Simulation summary

crystal  space group  system  method  result
cadmium telluride (CdTe)  -  P-Ga pair (P$_\text{Te}$–Ga$_\text{Cd}$)  DFT-HSE06  association energy (positive = bound) for Ga$_\text{Cd}^{+}$ + P$_\text{Te}^{-}$ -> (Ga$_\text{Cd}$–P$_\text{Te}$)$^{0}$ 0.61 eV
V$_{x}$Ge$_{1-x}$O$_{2}$ (x = 0.625)  P4$_{2}$/mnm  configurationally random alloy  r²SCAN+U  ΔE$_{mix}$ -4.2 meV/atom; symmetric Margules parameter W -0.054 eV per shared site; net spin magnetic moment per atom 0.21 μ_B/atom; theoretical density 5.24 g cm⁻³; unit-cell volume increase over the Vegard value -0.2 %
Mg3P2  Ia-3  S on P's site, site 24d at 0.27 0 0.25  DFT-HSE06  (+/0) CTL above the VBM 2.20 eV; (+/0) CTL below the CBM 0.04 eV
Ca1 O3  Aea2  neutral vacant Ca site (Va$_\text{Ca}$), calcium chemical potential at its upper limit  DFT-r2SCAN  formation enthalpy 8.50 eV